Within DFT-r2SCAN, ZrFe4P2 (space group P42/mnm) is found to have a phonon free energy at 50 K of 42 meV/atom, a phonon free energy at 100 K of 40 meV/atom, a phonon free energy at 200 K of 26 meV/atom, a phonon free energy at 298 K of 3 meV/atom, a phonon free energy at 600 K of -110 meV/atom and a phonon free energy at 1000 K of -317 meV/atom.

Within r2SCAN+rVV10, InSbTe<sub>2</sub> (space group #160) is found to have a phonon free energy at 50 K of 12 meV/atom, a phonon free energy at 100 K of 1 meV/atom, a phonon free energy at 200 K of -35 meV/atom, a phonon free energy at 298 K of -84 meV/atom, a phonon free energy at 600 K of -277 meV/atom and a phonon free energy at 1000 K of -595 meV/atom.

Li<sub>4</sub>GeO<sub>4</sub> (lithium orthogermanate) (space group #63) was studied in DFT-r2SCAN, where its phonon free energy at 50 K equals 80 meV/atom, its phonon free energy at 100 K equals 79 meV/atom, its phonon free energy at 200 K equals 74 meV/atom, its phonon free energy at 298 K equals 63 meV/atom, its phonon free energy at 600 K equals -5 meV/atom and its phonon free energy at 1000 K equals -149 meV/atom.

Within r2SCAN+U, Mn<sub>3</sub>CrO<sub>8</sub> (space group #186) is found to have a phonon free energy at 50 K of 80 meV/atom, a phonon free energy at 100 K of 80 meV/atom, a phonon free energy at 200 K of 75 meV/atom, a phonon free energy at 298 K of 64 meV/atom, a phonon free energy at 600 K of -1 meV/atom and a phonon free energy at 1000 K of -143 meV/atom.

Within r2SCAN+rVV10, Zn<sub>3</sub>BeTe<sub>4</sub> (space group #215) is found to have a phonon free energy at 50 K of 29 meV/atom, a phonon free energy at 100 K of 24 meV/atom, a phonon free energy at 200 K of 2 meV/atom, a phonon free energy at 298 K of -32 meV/atom, a phonon free energy at 600 K of -177 meV/atom and a phonon free energy at 1000 K of -428 meV/atom.

o-trizirconium tetranitride was studied in DFT-r2SCAN, where its phonon free energy at 50 K equals 69 meV/atom, its phonon free energy at 100 K equals 67 meV/atom, its phonon free energy at 200 K equals 59 meV/atom, its phonon free energy at 298 K equals 44 meV/atom, its phonon free energy at 600 K equals -39 meV/atom and its phonon free energy at 1000 K equals -203 meV/atom.

MnTa<sub>4</sub>S<sub>8</sub> (space group #194) was studied in DFT-r2SCAN, where its phonon free energy at 50 K equals 45 meV/atom, its phonon free energy at 100 K equals 43 meV/atom, its phonon free energy at 200 K equals 30 meV/atom, its phonon free energy at 298 K equals 7 meV/atom, its phonon free energy at 600 K equals -101 meV/atom and its phonon free energy at 1000 K equals -304 meV/atom.

CaCu<sub>3</sub>O<sub>4</sub> (space group #65) was studied in DFT-r2SCAN, where its phonon free energy at 50 K equals 56 meV/atom, its phonon free energy at 100 K equals 54 meV/atom, its phonon free energy at 200 K equals 43 meV/atom, its phonon free energy at 298 K equals 23 meV/atom, its phonon free energy at 600 K equals -75 meV/atom and its phonon free energy at 1000 K equals -261 meV/atom.

cubic Laves phase HfNi<sub>2</sub> was studied in DFT-r2SCAN, where its phonon free energy at 50 K equals 30 meV/atom, its phonon free energy at 100 K equals 26 meV/atom, its phonon free energy at 200 K equals 5 meV/atom, its phonon free energy at 298 K equals -26 meV/atom, its phonon free energy at 600 K equals -165 meV/atom and its phonon free energy at 1000 K equals -408 meV/atom.

Fe(IO<sub>3</sub>)<sub>3</sub> (iron iodate) (space group #173) was studied in DFT-r2SCAN, where its phonon free energy at 50 K equals 64 meV/atom, its phonon free energy at 100 K equals 61 meV/atom, its phonon free energy at 200 K equals 49 meV/atom, its phonon free energy at 298 K equals 29 meV/atom, its phonon free energy at 600 K equals -69 meV/atom and its phonon free energy at 1000 K equals -255 meV/atom.

Within DFT-r2SCAN, cuspidine-type Gd<sub>4</sub>Ga<sub>2</sub>O<sub>9</sub> is found to have a phonon free energy at 50 K of 59 meV/atom, a phonon free energy at 100 K of 57 meV/atom, a phonon free energy at 200 K of 45 meV/atom, a phonon free energy at 298 K of 26 meV/atom, a phonon free energy at 600 K of -71 meV/atom and a phonon free energy at 1000 K of -257 meV/atom.

Na6Mg2(CO3)4(SO4) (space group Fd-3) was studied in DFT-r2SCAN, where its phonon free energy at 50 K equals 94 meV/atom, its phonon free energy at 100 K equals 92 meV/atom, its phonon free energy at 200 K equals 84 meV/atom, its phonon free energy at 298 K equals 68 meV/atom, its phonon free energy at 600 K equals -11 meV/atom and its phonon free energy at 1000 K equals -167 meV/atom.

CdP<sub>2</sub>O<sub>6</sub> (cadmium metaphosphate) (space group #15) was studied in DFT-r2SCAN, where its phonon free energy at 50 K equals 93 meV/atom, its phonon free energy at 100 K equals 91 meV/atom, its phonon free energy at 200 K equals 82 meV/atom, its phonon free energy at 298 K equals 66 meV/atom, its phonon free energy at 600 K equals -13 meV/atom and its phonon free energy at 1000 K equals -169 meV/atom.

CrBON (space group #26) was studied in DFT-r2SCAN, where its phonon free energy at 50 K equals 101 meV/atom, its phonon free energy at 100 K equals 101 meV/atom, its phonon free energy at 200 K equals 97 meV/atom, its phonon free energy at 298 K equals 88 meV/atom, its phonon free energy at 600 K equals 32 meV/atom and its phonon free energy at 1000 K equals -92 meV/atom.

Within r2SCAN+rVV10, GaSe (space group P-6m2) is found to have a phonon free energy at 50 K of 30 meV/atom, a phonon free energy at 100 K of 25 meV/atom, a phonon free energy at 200 K of 5 meV/atom, a phonon free energy at 298 K of -26 meV/atom, a phonon free energy at 600 K of -165 meV/atom and a phonon free energy at 1000 K of -409 meV/atom.

YAg<sub>3</sub>S<sub>3</sub> (space group #148) was studied in DFT-r2SCAN, where its phonon free energy at 50 K equals 24 meV/atom, its phonon free energy at 100 K equals 17 meV/atom, its phonon free energy at 200 K equals -11 meV/atom, its phonon free energy at 298 K equals -50 meV/atom, its phonon free energy at 600 K equals -212 meV/atom and its phonon free energy at 1000 K equals -486 meV/atom.

Within DFT-r2SCAN, SrAuO2 (space group C2/m) is found to have a phonon free energy at 50 K of 48 meV/atom, a phonon free energy at 100 K of 44 meV/atom, a phonon free energy at 200 K of 28 meV/atom, a phonon free energy at 298 K of 4 meV/atom, a phonon free energy at 600 K of -112 meV/atom and a phonon free energy at 1000 K of -323 meV/atom.

Cs4TeSe (space group P4/mmm) was studied in r2SCAN+rVV10, where its phonon free energy at 50 K equals 8 meV/atom, its phonon free energy at 100 K equals -5 meV/atom, its phonon free energy at 200 K equals -48 meV/atom, its phonon free energy at 298 K equals -103 meV/atom, its phonon free energy at 600 K equals -316 meV/atom and its phonon free energy at 1000 K equals -659 meV/atom.

Within DFT-r2SCAN, Ba<sub>4</sub>ZrO<sub>6</sub> (space group #167) is found to have a phonon free energy at 50 K of 42 meV/atom, a phonon free energy at 100 K of 38 meV/atom, a phonon free energy at 200 K of 22 meV/atom, a phonon free energy at 298 K of -4 meV/atom, a phonon free energy at 600 K of -125 meV/atom and a phonon free energy at 1000 K of -343 meV/atom.

AgZn<sub>2</sub>WO<sub>6</sub> (space group #1) was studied in DFT-r2SCAN, where its phonon free energy at 50 K equals 61 meV/atom, its phonon free energy at 100 K equals 59 meV/atom, its phonon free energy at 200 K equals 47 meV/atom, its phonon free energy at 298 K equals 27 meV/atom, its phonon free energy at 600 K equals -71 meV/atom and its phonon free energy at 1000 K equals -257 meV/atom.

Ag6SbAsS6 (space group R3) was studied in DFT-r2SCAN, where its phonon free energy at 50 K equals 25 meV/atom, its phonon free energy at 100 K equals 16 meV/atom, its phonon free energy at 200 K equals -13 meV/atom, its phonon free energy at 298 K equals -53 meV/atom, its phonon free energy at 600 K equals -220 meV/atom and its phonon free energy at 1000 K equals -499 meV/atom.

Na2MgSn (space group P63/mmc) was studied in DFT-r2SCAN, where its phonon free energy at 50 K equals 25 meV/atom, its phonon free energy at 100 K equals 20 meV/atom, its phonon free energy at 200 K equals -3 meV/atom, its phonon free energy at 298 K equals -37 meV/atom, its phonon free energy at 600 K equals -185 meV/atom and its phonon free energy at 1000 K equals -442 meV/atom.

Within r2SCAN+rVV10, Cd4TeSe2S (space group I-42m) is found to have a phonon free energy at 50 K of 22 meV/atom, a phonon free energy at 100 K of 15 meV/atom, a phonon free energy at 200 K of -12 meV/atom, a phonon free energy at 298 K of -51 meV/atom, a phonon free energy at 600 K of -214 meV/atom and a phonon free energy at 1000 K of -489 meV/atom.

Within DFT-r2SCAN, CuPS<sub>3</sub> (space group #136) is found to have a phonon free energy at 50 K of 47 meV/atom, a phonon free energy at 100 K of 44 meV/atom, a phonon free energy at 200 K of 28 meV/atom, a phonon free energy at 298 K of 4 meV/atom, a phonon free energy at 600 K of -110 meV/atom and a phonon free energy at 1000 K of -319 meV/atom.